Computed values

glassy As5Sb25Se25Te45 was studied in r²SCAN+rVV10 (remark: a learned potential made the glass), where its isochoric specific heat capacity from harmonic phonons at 500 K equals 0.222 J g⁻¹ K⁻¹ and its isochoric specific heat capacity from harmonic phonons at 600 K equals 0.222 J g⁻¹ K⁻¹.
Within r²SCAN+rVV10, glassy Ta0.9Pb0.1O2.35 (remark: a learned potential made the glass) is found to have an isochoric specific heat capacity from harmonic phonons at 100 K of 0.128 J g⁻¹ K⁻¹, an isochoric specific heat capacity from harmonic phonons at 150 K of 0.183 J g⁻¹ K⁻¹, an isochoric specific heat capacity from harmonic phonons at 200 K of 0.226 J g⁻¹ K⁻¹, an isochoric specific heat capacity from harmonic phonons at 250 K of 0.258 J g⁻¹ K⁻¹, an isochoric specific heat capacity from harmonic phonons at room temperature of 0.282 J g⁻¹ K⁻¹ and an isochoric specific heat capacity from harmonic phonons at 400 K of 0.314 J g⁻¹ K⁻¹.
Within DFT (r2SCAN), a-Al7Ni26Zr67 (remark: a learned potential made the glass) is found to have an isochoric specific heat capacity from harmonic phonons at 100 K of 0.221 J g⁻¹ K⁻¹, an isochoric specific heat capacity from harmonic phonons at 150 K of 0.266 J g⁻¹ K⁻¹, an isochoric specific heat capacity from harmonic phonons at 200 K of 0.287 J g⁻¹ K⁻¹, an isochoric specific heat capacity from harmonic phonons at 250 K of 0.298 J g⁻¹ K⁻¹, an isochoric specific heat capacity from harmonic phonons at room temperature of 0.304 J g⁻¹ K⁻¹ and an isochoric specific heat capacity from harmonic phonons at 400 K of 0.310 J g⁻¹ K⁻¹.
Within r²SCAN+rVV10, glassy Hf0.51Al0.49OxNy (N/(N+O) = 0.36) (remark: a learned potential made the glass) is found to have an isochoric specific heat capacity from harmonic phonons at 100 K of 0.126 J g⁻¹ K⁻¹, an isochoric specific heat capacity from harmonic phonons at 150 K of 0.197 J g⁻¹ K⁻¹, an isochoric specific heat capacity from harmonic phonons at 200 K of 0.257 J g⁻¹ K⁻¹, an isochoric specific heat capacity from harmonic phonons at 250 K of 0.306 J g⁻¹ K⁻¹, an isochoric specific heat capacity from harmonic phonons at room temperature of 0.343 J g⁻¹ K⁻¹ and an isochoric specific heat capacity from harmonic phonons at 400 K of 0.392 J g⁻¹ K⁻¹.